Calculated properties

wurtzite HgSe (P63mc) was studied in r2SCAN+rVV10, where its avg. Bader charge (Hg) equals 0.44 e and its avg. Bader charge (Se) equals -0.44 e.
C₂₀H₂₂Cl₂N₂O₆PdS₂ (P1̄, No. 2) was studied in r2SCAN+rVV10, where its avg. Bader charge (N) equals 0.36 e, its avg. Bader charge (H) equals 0.11 e, its avg. Bader charge (Pd) equals 0.51 e, its avg. Bader charge (C) equals 0.05 e, its avg. Bader charge (O) equals -0.73 e and its avg. Bader charge (S) equals 0.43 e.
Ca8Au2In (C2/m) was studied in r2SCAN, where its avg. Bader charge (Ca) equals 1.18 e, its avg. Bader charge (Au) equals -3.22 e and its avg. Bader charge (In) equals -3.01 e.
MnHf₃N₄ (I4/mmm, No. 139) was studied in r2SCAN, where its avg. Bader charge (Mn) equals 1.28 e, its avg. Bader charge (Hf) equals 2.17 e and its avg. Bader charge (N) equals -1.94 e.
Within r2SCAN, CaMgAu₅ (I4̄m2, No. 119) is found to have an avg. Bader charge (Ca) of 1.49 e, an avg. Bader charge (Mg) of 1.62 e and an avg. Bader charge (Au) of -0.62 e.
In2SeS (P3m1) was studied in r2SCAN+rVV10, where its avg. Bader charge (In) equals 0.89 e, its avg. Bader charge (Se) equals -0.77 e and its avg. Bader charge (S) equals -1.01 e.
Within r2SCAN, Ta₅Ga₁₃ (Cmmm, No. 65) is found to have an avg. Bader charge (Ta) of 0.76 e and an avg. Bader charge (Ga) of -0.29 e.
Within r2SCAN, Ir₃Zn₂Si (Cmmm, No. 65) is found to have an avg. Bader charge (Ir) of -0.91 e, an avg. Bader charge (Zn) of 0.64 e and an avg. Bader charge (Si) of 1.43 e.
TiV₂Ir₅ (Pbam, No. 55) was studied in r2SCAN, where its avg. Bader charge (Ti) equals 1.55 e, its avg. Bader charge (V) equals 1.30 e and its avg. Bader charge (Ir) equals -0.83 e.
Rb₄Hg₃Cl₁₀ (I4/mmm, No. 139) was studied in r2SCAN+rVV10, where its avg. Bader charge (Rb) equals 0.89 e, its avg. Bader charge (Hg) equals 0.95 e and its avg. Bader charge (Cl) equals -0.64 e.
Within r2SCAN, Sc3ZrIr (C2/m) is found to have an avg. Bader charge (Sc) of 1.21 e, an avg. Bader charge (Zr) of -0.89 e and an avg. Bader charge (Ir) of -2.66 e.
Ti3SBr7 (P3m1) was studied in r2SCAN+U+rVV10, where its avg. Bader charge (Ti) equals 1.78 e, its avg. Bader charge (S) equals -1.05 e and its avg. Bader charge (Br) equals -0.61 e.